Simulation summary

According to DFT (r2SCAN), an O atom (bonded to 3 In and 1 Zn; 2.53 Å from the defect) at an O vacancy holding two H (charge 0; as two H on metals; the missing O was bonded to 2 In and 1 Ga; nearest metals Ga at 1.8 Å, In at 2.3 Å, Zn at 2.8 Å, In at 2.9 Å and Zn at 3.5 Å) in a-InGaZnO4 obtained at a quenching rate of 270 K ps⁻¹ (remark: not checked against measurements; a learned potential made the glass; includes a lasting rearrangement of the glass; with the core hole its sign may differ) has an initial-state O 1s binding energy relative to the average for oxygen in the defect-free film of 0.14 eV and an initial-state O 1s core-level shift (CLS) from the same atom's binding energy in the pristine structure of -0.29 eV.